r2SCAN+D4 gives AgRhS2 (space group P2_1/m) an average volume per atom of 19.1 Å^3/atom.
r²SCAN predicts that CoIn12V3O28 (space group Imm2) has an average volume per atom of 11.9 Å^3/atom.